Computed values

We ran ωB97M-V//r2SCAN+rVV10 with a CCSD(T) cluster correction on the etch step (*NH)(*O)2SiF + HF(g) → (*O)2SiF2···*NH2 (HF adding across the Si-N back bond; NH in place of one of the site's O neighbours) on α-cristobalite SiO2(101) with 4.9 single silanols per nm² (1.63 nm² cell) (remark: r2SCAN+rVV10 missed its lab check on barriers) and found that its intrinsic activation energy (relative to the adsorbed reactant) is 1.19 eV, its ETS relative to the separated reactants is 0.80 eV and its reverse activation barrier, Ea,rev is 1.17 eV. When the reaction H* + H* → H2(g) (recombinative desorption) at the two atoms of one dimer (Si-H and Si-H) on Cl-terminated Si(001)-(2×1) except at the reaction site (2.36 nm² supercell) is calculated with r2SCAN+rVV10 (remark: this method missed its lab check on barriers), the forward reaction barrier, Ea,fwd is 2.67 eV and the reverse barrier height with respect to the products in their adsorbed state is 0.47 eV.